Simulation summary

Q: What does r²SCAN+rVV10 give for La2SI2 (R-3m)?
A: The computed band-gap energy is 0.0 eV.

Q: What does HSE06 give for TiPd$_6$Sn (P4/mmm)?
A: The computed band-gap energy is 0.0 eV.

Q: What does r2SCAN give for ScIrAs (P-62m)?
A: The computed band-gap energy is 0.0 eV.

Task: estimate the r2SCAN result for Ta$_2$RhIrSn$_2$ (Pm).
Answer: computed band-gap energy 1.2 eV

Q: What does r2SCAN give for AgCuInCl$_6$ (C2)?
A: The computed band-gap energy is 0.2 eV.

Q: What does r²SCAN+U give for Fe3CrSb2(PO4)6 (R3)?
A: The computed band-gap energy is 2.3 eV.

Task: estimate the HSE06 result for LiTlPbF$_6$ (P312).
Answer: computed band-gap energy 4.1 eV

Task: estimate the HSE06 result for AgUCl$_6$ (C2/m).
Answer: computed band-gap energy 2.5 eV

Q: What does HSE06 give for Ba$_3$TiNb$_2$O$_9$ (P$\bar{3}$m1)?
A: The computed band-gap energy is 0.0 eV.

Task: estimate the r²SCAN+U result for Ba$_3$NiRuSbO$_9$ (P$\bar{3}$m1).
Answer: computed band-gap energy 1.3 eV

Q: What does HSE06 give for HoCl2F (Immm, no. 71) (remark: 4f levels left out)?
A: The computed band-gap energy is 5.7 eV.

Task: estimate the r2SCAN result for Fe2Ge (P-62m).
Answer: computed band-gap energy 0.0 eV

Task: estimate the r²SCAN+rVV10 result for LaAmCl$_6$ (P$\bar{6}$).
Answer: computed band-gap energy 0.5 eV

Task: estimate the r²SCAN+rVV10 result for UI2F (R3m).
Answer: computed band-gap energy 0.7 eV

Q: What does r2SCAN give for Pd$_3$BiP (Pnma)?
A: The computed band-gap energy is 0.0 eV.

Q: What does r2SCAN give for Ba$_6$RhPtAg$_2$ (P2$_1$/c)?
A: The computed band-gap energy is 0.0 eV.

Q: What does r2SCAN give for BaSr$_5$In$_6$ (Cmmm)?
A: The computed band-gap energy is 0.0 eV.

Task: estimate the HSE06 result for BaPbNiF$_6$ (P3).
Answer: computed band-gap energy 6.1 eV

Task: estimate the HSE06 result for Ba$_2$Zn$_2$As$_3$ (C2/m).
Answer: computed band-gap energy 0.6 eV

Q: What does r2SCAN give for NbPdGa (P6$_3$/mmc)?
A: The computed band-gap energy is 0.0 eV.

Task: estimate the HSE06 result for AlAsTe (Pca2$_1$).
Answer: computed band-gap energy 0.8 eV

Task: estimate the HSE06 result for Ce$_2$HfGeN$_5$ (Cmc2$_1$).
Answer: computed band-gap energy 0.0 eV

Q: What does HSE06 give for C18H16MnN5O4 (P-1)?
A: The computed band-gap energy is 3.0 eV.

Q: What does HSE06 give for Fr2LiMoI6 (Fm-3m)?
A: The computed band-gap energy is 2.4 eV.